boron carbide in Cm, no. 8, substitutional Se on the C site, on the 2a site with 6 B neighbours at a mean 1.74 Å, in the growth that favours it most, with chemical potentials relative to the elements of -0.64 eV for Se and -0.55 eV for C
functional: r2SCAN with HSE06 band edges
remark: not converged with the cell's size; an unsure finite-size correction; not checked against measurements
energy of formation for net charge -3 with the electron chemical potential at the VBM: 17.22 eV

Al7BN8 in Cm, no. 8, interstitial Si atom, an ordered alloy, in the growth that favours it most, with chemical potentials relative to the elements of 0 eV for Si
functional: r2SCAN with HSE06 band edges
remark: a lower state may be missing; not checked against measurements
energy of formation for net charge +2 with the electron chemical potential at the VBM: -3.04 eV
energy of formation for net charge 0 with the electron chemical potential at the VBM: 3.77 eV
energy of formation for net charge -1 with the electron chemical potential at the VBM: 7.63 eV
energy of formation for net charge -2 with the electron chemical potential at the VBM: 12.17 eV
energy of formation for net charge -3 with the electron chemical potential at the VBM: 17.59 eV
formation energy with the Fermi level at midgap: 2.04 eV

Al4Sb3As in P-43m, Br on Sb's site, an ordered alloy, in the growth that favours it most, with chemical potentials relative to the elements of -1.66 eV for Br and -0.48 eV for Sb
functional: r2SCAN+rVV10 with HSE06 band edges
remark: not checked against measurements
energy of formation for net charge +2 with the electron chemical potential at the VBM: 0.62 eV
energy of formation for net charge 0 with the electron chemical potential at the VBM: 2.43 eV
formation energy with the Fermi level at midgap: 2.04 eV

2H-MoSe2 in P63/mmc, Te on Se's site, in the growth that favours it most, with chemical potentials relative to the elements of -0.35 eV for Te and -1.03 eV for Se
functional: r2SCAN+rVV10 with HSE06 band edges
remark: not checked against measurements
energy of formation for net charge 0 with the electron chemical potential at the VBM: 0.10 eV
formation energy with the Fermi level at midgap: 0.10 eV

ordered Sc0.125Al0.875N in Cm, no. 8, substitutional Ca on the Al site, an ordered alloy, on the 2a site with 4 N neighbours at a mean 1.91 Å, in the growth that favours it most, with chemical potentials relative to the elements of -1.15 eV for Ca and -2.23 eV for Al
functional: r2SCAN with HSE06 band edges + a polaron self-interaction correction
remark: the host itself is unstable; the chemical potentials are unsure; not converged with the cell's size; not checked against measurements
energy of formation for net charge 0 with the electron chemical potential at the VBM: 2.63 eV

ordered Hf0.5Zr0.5O2 in P-1, no. 2, substitutional Ce on the Zr site, an ordered alloy, in the growth that favours it most, with chemical potentials relative to the elements of -8.97 eV for Ce and -9.04 eV for Zr
functional: r2SCAN with HSE06 band edges
remark: not checked against measurements
energy of formation for net charge 0 with the electron chemical potential at the VBM: 0.88 eV
energy of formation for net charge -1 with the electron chemical potential at the VBM: 4.64 eV
formation energy with the Fermi level at midgap: 0.88 eV

magnesium aluminum oxide spinel in Fd-3m, no. 227, substitutional Sc on the Al site, in the growth that favours it most, with chemical potentials relative to the elements of -1.42 eV for Sc and -0.18 eV for Al
functional: r2SCAN with HSE06 band edges
remark: not checked against measurements
energy of formation for net charge 0 with the electron chemical potential at the VBM: 0.67 eV
energy of formation for net charge -1 with the electron chemical potential at the VBM: 8.01 eV
formation energy with the Fermi level at midgap: 0.67 eV

ordered In0.25Al0.75As in P-43m, no. 215, substitutional Ni on the Al site, an ordered alloy, in the growth that favours it most, with chemical potentials relative to the elements of -0.36 eV for Ni and -1.02 eV for Al
functional: r2SCAN with HSE06 band edges
remark: the defect may not keep this charge in a larger cell; not checked against measurements
energy of formation for net charge +2 with the electron chemical potential at the VBM: 1.96 eV